Calculated properties

[r2SCAN on r2SCAN+rVV10 geometries] pristine C54 TiSi₂(001), surface Ti atom (bonded to 7 Si, and to N of the adsorbate; level with the adsorbate-free surface's top heavy atom) beside intact adsorbed N2O, surface coverage 0.64 nm⁻² (remark: the thin slab distorts; the surface is metastable, as it has a lower form; at best metastable, as a reacted form is lower): ground-state Bader charge of Ti = 1.37 e, Bader charge on core-ionised Ti, counting the hole's positive charge = 0.97 e
[r2SCAN on HSE06 geometries] alpha-quartz SiO2 (P3221), Ir on Si's site, charge +2, spin 1/2, about C2 symmetry, nucleus: Ir with 4 O at 1.77 to 1.80 Å, part of the defect and with the most spin: ∫(ρ↑ − ρ↓) dV over the atom's Voronoi cell = 0.455 electrons
[optB88-vdW//rev-vdW-DF2] acac adsorbed on Pt(111), acac: acetylacetonate (remark: the same calculation in rev-vdW-DF2 missed its lab check): formation energy taking CH₄(g), H₂O(g) and H₂(g) as reference states = 4.72 eV
[HSE06 on r2SCAN+rVV10 geometries] zinc blende Al0.75Sc0.25N with Si on 12.5% of the cation sites and compensating vacancies on 4.17% of the cation sites, stress-free, one quasi-random Al28Sc12Si6N48 cell (remark: not checked against measurements): E_VBM − E_VBM(wurtzite), aligned at the anions = -0.02 eV, CBM relative to wurtzite CBM (aligned at the anions) = -0.94 eV
[HSE06 on r2SCAN geometries] amorphous InGaZnO4 of low density (5.24 g/cm³), O atom (bonded to 2 Ga; to 2 Ga and 1 Zn without the defect; 2.39 Å from the defect) at interstitial H (charge +1; as a hydroxyl; nearest metals Zn at 2.5 Å, In at 2.7 Å, Ga at 3.2 Å, Ga at 3.4 Å and Zn at 3.5 Å) (remark: such values missed their lab check; a learned potential made the glass): electric quadrupole coupling constant C_Q of the O-17 nucleus = -5.05 MHz
[r2SCAN + transition-state theory with r2SCAN vibrations] Al₂Cu (I4/mcm), Cu-rich by 0.2 at.% (remark: this method missed its lab check on diffusion in compounds; a lower path may exist): Arrhenius activation energy of the c-axis mass-transport diffusion coefficient of Cu (not the tracer coefficient) at 300 °C = 1.49 eV, log10 D_Cu (cm²/s) at 100 °C, ∥ c, net transport, not tracer = -21.8, log10 D_Cu (cm²/s) at 300 °C, ∥ c, net transport, not tracer = -14.8, log10 D_Cu (cm²/s) at 400 °C, ∥ c, net transport, not tracer = -12.8, pre-exponential factor of the net-transport (non-tracer) diffusion coefficient of Cu along the c axis = 0.02 cm²/s, activation volume for net-transport (non-tracer) diffusion of Cu along the c axis = 0.51 atomic volumes
[r2SCAN ΔSCF on r2SCAN+rVV10 geometries] bare TiN(100) surface, surface Ti atom (bonded to 5 N, and to I of the adsorbate; 0.1 Å below the adsorbate-free surface's top heavy atom; one of 4 alike) beside intact adsorbed HfI4, surface coverage 0.86 nm⁻² (remark: its lab check passed, but had no case like this; its calibration, in a metal, may not carry over): BE(Ti 2p3/2) relative to the Fermi edge with single-line experimental calibration = 454.75 eV
[DFT-r2SCAN] amorphous Ti₃₈B₂₅N₃₇, non-spin-polarized (remark: not checked against measurements; a learned potential made the glass; rough, from one cell): bulk modulus = 180 GPa
[DFT-r2SCAN] In-Zn-O in the amorphous phase (In:Zn at. ratio 1:1), O atom (bonded to 1 In and 3 Zn; 3.83 Å from the defect) at interstitial H (charge -1; as a hydroxyl; nearest metals Zn at 2.4 Å, Zn at 2.4 Å, Zn at 2.5 Å, In at 2.7 Å and In at 3.0 Å) (remark: such values missed their lab check; a learned potential made the glass; it may ionize in a larger cell; metals trap two of the electrons, and in HSE06 such forms are almost never as stable as charge +1): electric quadrupole coupling constant C_Q of the O-17 nucleus = -2.19 MHz, electric field gradient asymmetry parameter = 0.88
[r2SCAN+rVV10//rev-vdW-DF2] Ru(acac)2(ad) + H(ad) → Ru(acac)(ad) + acacH(ad) on the (10-15) face of ruthenium, Hacac: acetylacetone (enol), acac: acetylacetonate (remark: this method puts whole depositions too far uphill): ΔE of reaction with adsorbates at infinite separation = 0.07 eV
[HSE06 ΔSCF] HfO₂/In-terminated InP(001), O atom (bonded to 4 Hf at 2.08 to 2.24 Å; 4.0 Å into the amorphous HfO2 from the interface) in a stack (remark: atoms' shifts narrowly missed their lab check; one small model of the interface): O 1s BE shift (reference: mean peak position inside the amorphous HfO₂ film) = 0.40 eV
[transition-state theory on RPBE] one adsorbed F atom on an Co(0001) substrate (remark: the same calculation in r2SCAN+rVV10 missed its lab check on barriers): hopping rate per path in the easiest direction at 25 °C = 9.2e+09 s⁻¹, hopping rate per path in the easiest direction at 100 °C = 3.1e+10 s⁻¹, hopping rate per path in the easiest direction at 250 °C = 1.3e+11 s⁻¹
[LAK on r2SCAN geometries] amorphous oxide with a metal composition of In:Ga:Zn = 1:1:4, Ga atom (bonded to 4 O at 1.83 to 1.91 Å), quenched structure 4, no defects (remark: such values missed their lab check; a learned potential made the glass): ⁷¹Ga QCC (C_Q) = 23.9 MHz
[r2SCAN ΔSCF on r2SCAN+rVV10 geometries] W(110) (clean surface), C atom (in C2H5Al; bonded to 2 H, C and Al) of reacted AlEt3 (split into C2H5Al (on W) and 2 × C2H5 (on W)), surface coverage 0.88 nm⁻² (remark: its lab check passed, but had no case like this; other products may be lower; a charge-transfer final state, so the main line may lie higher): BE(C 1s) relative to the Fermi edge with single-line experimental calibration = 283.69 eV
[HSE06 on r2SCAN geometries] amorphous In-Ga-Zn oxide (In:Ga:Zn = 3:1:1), O atom (bonded to 2 In and 1 Ga; 3.46 Å from the defect) at an O vacancy (charge 0; the missing O was bonded to 3 In; nearest metals In at 1.9 Å, In at 1.9 Å, In at 2.0 Å, Ga at 3.5 Å and In at 3.8 Å) (remark: such values missed their lab check; a learned potential made the glass): electric quadrupole coupling constant C_Q of the O-17 nucleus = 4.18 MHz
[ωB97M-V//ωB97X-D3(BJ)] the gas-phase addition MoOCl4 + SiH2Cl2 → Mo(SiH2ClO)Cl5 (remark: not checked against measurements): ΔH‡(298 K) relative to separated reactants on the singlet surface = 115.3 kJ mol⁻¹
[r2SCAN+rVV10] tetragonal PbTiO₃(001) film (space group P4mm) between two short-circuited MoO₂-terminated SrMoO₃(001) electrodes, 17 cation planes thick, ending in PbO, cubic perovskite SrMoO3 strained to fit the film, abrupt single-domain model, planes counted from the interface that the polarization points away from (remark: not checked against measurements): polar cation–anion off-centring along the film normal in cation layer 13 = 0.26 Å, polar cation–anion off-centring along the film normal in cation layer 14 = 0.17 Å, polar cation–anion off-centring along the film normal in cation layer 15 = 0.16 Å, polar cation–anion off-centring along the film normal in cation layer 16 = 0.08 Å, polar cation–anion off-centring along the film normal in cation layer 17 = -0.01 Å
[LAK on r2SCAN geometries] amorphous Ga₂O₃, O atom (bonded to 3 Ga; 3.29 Å from the defect) at an O vacancy holding one H (charge +1; as H on metal; the missing O was bonded to 3 Ga; nearest metals Ga at 1.8 Å, Ga at 1.9 Å, Ga at 2.4 Å, Ga at 3.3 Å and Ga at 3.6 Å) (remark: such values missed their lab check; a learned potential made the glass): electric quadrupole coupling constant C_Q of the O-17 nucleus = 5.10 MHz
[r2SCAN+rVV10] Zn and Si co-doped wurtzite Al₀.₆₇Sc₀.₃₃N (8.33% and 8.33% of cation sites, respectively), zero external stress, random alloy modelled by one Al₂₄Sc₁₆Si₄Zn₄N₄₈ SQS: average effective coordination number of Zn = 3.9, average length of bonds to Zn = 2.040 Å, average effective coordination number of N = 3.6, average length of bonds to N = 1.931 Å
[r2SCAN+rVV10] amorphous HfSiO4, reaction Hf-O + HCl → Hf-Cl + H-O of one molecule with one Hf-O bond, at one 1.99 Å bond picked for a low transition state, with the attacked Hf bonded to 5 O, and the leaving O to 1 Si and 1 Hf at an angle of 109° to the bond, in the product (remark: a learned potential made the glass; other bonds change too; the attacked bond doesn't fully break): net charge on the attacked Hf by Bader partitioning = 2.59 e, atoms-in-molecules (AIM) net charge of the leaving oxygen = -1.48 e, AIM charge on the chlorine atom from the reactant molecule = -0.69 e, partial charge (Bader) on the transferred H = 0.70 e
[DFT-HSE06] O vacancy with added S near the amorphous Al₂O₃/amorphous In₃GaZn₂O₈ interface, in the amorphous Al₂O₃, 0.4 Å away from interface 1 (remark: one site in one model): total spin magnetic moment (q = +2) = 0.00 Bohr magnetons, closest-neighbor bond length of the S atom, to O, charge state +2 = 1.732 Å, atomic charge of S in the intrinsic atomic orbital basis, charge state +2 = 0.15 e
[transition-state theory on optB88-vdW//r2SCAN+rVV10 (no better than guessing on published processes)] bare TiN(100) versus amorphous Si3N4 with 4.3 NH2 and 4.3 NH per nm², initial uptake of (2,4-dimethylpentadienyl)(ethylcyclopentadienyl)ruthenium after the inhibitor pyridine (100 Pa; a full layer wherever it stays), precursor at 10 Pa (remark: r2SCAN+rVV10 missed its lab check on sticking probabilities; first steps on ideal surfaces, not a film's selectivity; one patch of a glass that a learned potential made; the limits are for a further step that takes 1 s or no time; the slab has a lower form; this approach missed its lab check on selectivity; uptake on Si3N4 may be too low; uptake on TiN(100) may be too low): lower limit of lg(r_TiN(100)/r_Si₃N₄) at 150 °C = -77.8, upper-bound log10 uptake-rate ratio TiN(100)/Si₃N₄ at 150 °C = -69.8
[TASK] H_i near the a-HfO₂/a-InGa₃Zn₂O₈ interface, depth of 0.2 Å in amorphous InGa₃Zn₂O₈ from interface 1, 1 O neighbor(s) in charge state +1, 1 Hf and 1 Zn neighbor(s) in charge state -1 (remark: one site in one model; shallow levels aren't counted): stable charge state across the a-InGa₃Zn₂O₈ band gap = 1 e
[DFT-HSE06] rutile SnO₂ (P4₂/mnm), Fe_Sn center, charge 0, spin 2, about D2h symmetry, nucleus: Sn with 6 O at 2.05 to 2.11 Å, 3.16 Å from the atom with the most spin, mean of 2 alike (remark: the isotropic part lacks core polarization): a_iso(¹¹⁹Sn) = -61.7 MHz, ¹¹⁹Sn dipolar hyperfine coupling T (A∥ = a_iso + 2T) = -2.62 MHz
[G0W0@r2SCAN + r2SCAN relaxation energies] MgO, Auᵢ center (remark: a lower state may be missing; spin-orbit coupling matters here, and is left out; less sure for a partly filled d or f shell; an unsure finite-size correction; the host's gap may be too narrow; not converged with the cell's size; not checked against measurements): (3+/2+) thermodynamic transition level above the valence band edge = 1.24 eV, (2+/1+) thermodynamic transition level above the valence band edge = 1.39 eV
[RPBE at r2SCAN's lattice] sapphire (Al₂O₃), C_Al–Y_Al pair, charge +1, C1 symmetry, local vibrational mode: the 2nd highest of 3 (remark: its lab check passed, but had no case like this): mode frequency (harmonic) = 1384 1/cm
[HSE06 on r2SCAN geometries] amorphous oxide with a metal composition of In:Ga:Zn = 2:1:3, O atom (neighbours Zn at 1.94 Å (which has 4 O), In at 2.04 Å (5 O), In at 2.05 Å (5 O); 3.08 Å from the defect) at an O vacancy (charge 0; the missing O was bonded to 2 In and 1 Zn; nearest metals Zn at 1.7 Å, In at 1.9 Å, In at 2.1 Å, In at 3.3 Å and Zn at 3.5 Å) (remark: such values missed their lab check; a learned potential made the glass; it may ionize in a larger cell): electric quadrupole coupling constant C_Q of the O-17 nucleus = 5.54 MHz, electric field gradient asymmetry parameter = 0.48
[DFT-r2SCAN] near-interface O vacancy with added NH, for a-SiO₂ on a-InGaZnO₄, in the amorphous InGaZnO₄, 0.8 Å away from interface 1 (remark: one site in one model; shallow levels aren't counted; includes a wider rearrangement of the stack): stable charge state at the VBM of amorphous InGaZnO₄ = 2 e, stable charge state at the CBM of amorphous InGaZnO₄ = 0.00 e
[transition-state theory on CCSD(T)//PBE0-D3(BJ)] gas-phase reaction RuF3 + NH3 → RuF2(NH2) + HF (remark: not checked against measurements; the saddle lies below the separated products; a ground state's spin is unsure; the program warned about an electronic state; the reactants first form a complex; the products need a change of spin; the barrier from the reactants' complex may be much higher): log10 of the pseudo-first-order rate coefficient (s⁻¹) at 200 °C under 100 Pa of the co-reactant = 3.5, log10 of the pseudo-first-order rate coefficient (s⁻¹) at 300 °C under 100 Pa of the co-reactant = 3.9, log10 of the pseudo-first-order rate coefficient (s⁻¹) at 400 °C under 100 Pa of the co-reactant = 4.2
[RPBE-D3//r2SCAN+rVV10] BF3 adsorbed on Si0.5Ge0.5(100)-(2×1), with one H on each dimer atom, coverage 0.82 per nm², intact (remark: not checked against measurements; one random arrangement of the alloy): adsorbate binding energy Eb (more negative = stronger binding) = -0.15 eV
[transition-state theory on ωB97M-V//r2SCAN+rVV10] amorphous Ta2O5 with 4.7 OH per nm², reaction O-H* + Ru(EtCp)(dmpd) → O-Ru(dmpd)* + EtCpH (Ru(EtCp)(dmpd) = (2,4-dimethylpentadienyl)(ethylcyclopentadienyl)ruthenium), 1.27 nm² cell, gas at 10 Pa (remark: r2SCAN+rVV10 missed its lab check on sticking probabilities; one patch of a glass that a learned potential made; the saddle may be that of another motion; the slab has a lower form; with estimated vibrations): decadic logarithm of the rate coefficient in s⁻¹ for reaction out of the adsorbed state at 250 °C = -2.3
[DFT-r2SCAN] SiC (P6₃mc), C-site F impurity at the basal 30° Shockley partial dislocation with Si core, 4H polytype, Burgers vector 1/3⟨1-100⟩, line along ⟨11-20⟩, glide plane (0001), core structure: glide set, with its core atoms paired along the line, one defect per 12.3 Å of line: F nearest-neighbour distance at the dislocation core (q = +1) = 1.77 Å, Löwdin atomic charge of F at the dislocation core (defect charge state +1) = -0.41 e, distance of the lowest-energy site from the dislocation core centre, charge state +1 = 2.3 Å, excess Voronoi volume, in the undecorated dislocation core, of the lowest-energy site for defect charge +1 = -0.2 %